rVV10 gives SnTi$_{2}$SSe$_{5}$ [P3m1] a density of states within about 0.2 eV of the Fermi level of 0.281 states/eV per atom, a shear modulus (Hill average) of 19.05 GPa, a Young's modulus (Hill average) of 48.64 GPa, an elastic constant C11 of 105.3 GPa, an elastic constant C12 of 28.17 GPa and an elastic constant C13 of 15.88 GPa.

rVV10 predicts that hafnium ditelluride (HfTe$_{2}$) [P6$_{3}$mc] (in the unit cell of TiTe$_{2}$) has a density of states within about 0.2 eV of the Fermi level of 0.343 states/eV per atom.

OFR2 gives W$_{2}$IrPt intermetallic [P4/mmm] a density of states within about 0.2 eV of the Fermi level of 0.566 states/eV per atom, a mean Fermi velocity of 4.824 10⁵ m/s and an energy relative to the Pmm2 structure of 45.55 meV/atom.

WC gives YAg$_{3}$P (yttrium silver phosphide) [P4mm] a density of states within about 0.2 eV of the Fermi level of 0.371 states/eV per atom.

PBEsol predicts that LaRu2Ge2 [I4/mmm] has a density of states within about 0.2 eV of the Fermi level of 0.465 states/eV per atom.

r²SCAN gives W$_{3}$Cr intermetallic [Cmmm] a density of states within about 0.2 eV of the Fermi level of 0.500 states/eV per atom and a mean Fermi velocity of 6.214 10⁵ m/s.

optB88-vdW+SOC gives TiIrCoIn [F-43m] (on the lattice of ScIrCoIn) a density of states within about 0.2 eV of the Fermi level of 0.441 states/eV per atom, a largest spin moment on one atom of 1.042 μB and a largest orbital moment on one atom, in size of 0.019 μB.

HSE06 predicts that CuAu-type IrNb has a density of states within about 0.2 eV of the Fermi level of 0.676 states/eV per atom and a mean Fermi velocity of 7.222 10⁵ m/s.

HSE12s predicts that bismuth-I (under uniaxial strain of +3% in the [1$\bar{1}$00] direction, other dimensions fixed) has a density of states within about 0.2 eV of the Fermi level of 0.056 states/eV per atom, an energy relative to the unstrained cell of 7.472 meV/atom and a uniaxial stress, positive in tension of 2.128 GPa.

LDA gives 1T-niobium diselenide a density of states within about 0.2 eV of the Fermi level of 0.526 states/eV per atom and a mean Fermi velocity of 5.358 10⁵ m/s.

optB88-vdW gives ZrSiCSn [P3m1] a density of states within about 0.2 eV of the Fermi level of 0.535 states/eV per atom and a mean Fermi velocity of 2.752 10⁵ m/s.

r²SCAN gives CaPdNiP2 [I-4m2] (+3.6% uniaxial strain along [001], other dimensions held) a density of states within about 0.2 eV of the Fermi level of 0.464 states/eV per atom, an energy relative to the unstrained cell of 13.33 meV/atom and a uniaxial stress, positive in tension of 7.200 GPa.

LDA predicts that MoCr7 [I4/mmm] (+2% biaxial strain in the (001) plane, other dimensions held) has a density of states within about 0.2 eV of the Fermi level of 0.805 states/eV per atom.

r²SCAN gives NbPt2 [Immm] (+3% uniaxial strain along [010], other dimensions held) a density of states within about 0.2 eV of the Fermi level of 0.534 states/eV per atom, a mean Fermi velocity of 6.407 10⁵ m/s, an energy relative to the unstrained cell of 16.15 meV/atom and a uniaxial stress, positive in tension of 10.54 GPa.

LDA (VWN) gives Mg$_{2}$Pd$_{3}$Zn intermetallic [P4/mmm] a density of states within about 0.2 eV of the Fermi level of 0.307 states/eV per atom.

r²SCAN gives Co$_{2}$PtPdSi$_{2}$ (cobalt platinum palladium silicide) [P4mm] a density of states within about 0.2 eV of the Fermi level of 0.692 states/eV per atom.

optPBE-vdW predicts that hexagonal zirconium monoxide has a density of states within about 0.2 eV of the Fermi level of 0.043 states/eV per atom.

r²SCAN predicts that BaIrRhC$_{2}$ (barium iridium rhodium carbide) [I$\bar{4}$m2] has a density of states within about 0.2 eV of the Fermi level of 0.191 states/eV per atom, a Drude plasma energy (mean over directions) of 2.946 eV, a Drude plasma energy (in the basal plane) of 2.966 eV, a Drude plasma energy (along c) of 2.905 eV, a resistivity times mean free path, ρλ (mean over directions) of 32.37 10⁻¹⁶ Ω m² and a resistivity times mean free path, ρλ (in the basal plane) of 36.69 10⁻¹⁶ Ω m².

LDA predicts that Ti3Sb [Pm-3m] has a density of states within about 0.2 eV of the Fermi level of 1.493 states/eV per atom and a mean Fermi velocity of 2.278 10⁵ m/s.

HSEsol predicts that SrCdZn$_{2}$In intermetallic [Imm2] has a density of states within about 0.2 eV of the Fermi level of 0.364 states/eV per atom.

TM predicts that BaIr2Sb2 [I4/mmm] has a density of states within about 0.2 eV of the Fermi level of 0.540 states/eV per atom.

LDA gives CdSn$_{2}$As$_{2}$ (cadmium tin arsenide) [R$\bar{3}$m] a density of states within about 0.2 eV of the Fermi level of 0.275 states/eV per atom, a shear modulus (Hill average) of 27.74 GPa, a Young's modulus (Hill average) of 72.26 GPa, an elastic constant C11 of 111.0 GPa, an elastic constant C12 of 40.38 GPa and an elastic constant C13 of 40.32 GPa.

HISS gives Rh$_{2}$Ge (rhodium germanide) [P$\bar{6}$2m] a density of states within about 0.2 eV of the Fermi level of 0.517 states/eV per atom.

rev-vdW-DF2 gives CaHfPt$_{2}$Sn intermetallic [I$\bar{4}$m2] a density of states within about 0.2 eV of the Fermi level of 0.636 states/eV per atom, a shear modulus (Hill average) of 27.41 GPa, a Young's modulus (Hill average) of 75.90 GPa, an elastic constant C11 of 125.8 GPa, an elastic constant C12 of 94.72 GPa and an elastic constant C13 of 94.70 GPa.